Simulation summary

Rh4Ir5 in I4/mmm, #139 / vdW-DF / DOS within ~0.2 eV of E_F: 1.024 states/eV per atom
Pd5Se in C2/m, (100) surface, 3.8 Å film / r2SCAN meta-GGA / DOS within ~0.2 eV of E_F: 1.301 states/eV per atom
Fe3B4 in Immm, #71 / HSE06 hybrid DFT / DOS within ~0.2 eV of E_F: 0.178 states/eV per atom / spin polarisation near the Fermi level: 17.22 % / maximum local spin moment: 2.089 μ_B
InCuPd2(100) in I4/mmm, #139, 4.1 Å film / optB88-vdW (remark: doubtful) / DOS within ~0.2 eV of E_F: 0.402 states/eV per atom
Cu3Ni2Pt(010) in Cm, #8, 3.9 Å film / vdW-DF-C09 / DOS within ~0.2 eV of E_F: 1.004 states/eV per atom / maximum local spin moment: 0.690 μ_B
Hf3Se2 in I4/mmm, #139, two-dimensional (2D) nanosheet, 2 layers / r2SCAN+rVV10 / DOS within ~0.2 eV of E_F: 0.282 states/eV per atom
RhTa2Zr2(110) in I4/mmm, #139, 7.0 Å film / vdW-DF-C09 / DOS within ~0.2 eV of E_F: 1.165 states/eV per atom
AuAg4 in I4/mmm, (001) surface, 10.3 Å film / r2SCAN+SOC / DOS within ~0.2 eV of E_F: 0.245 states/eV per atom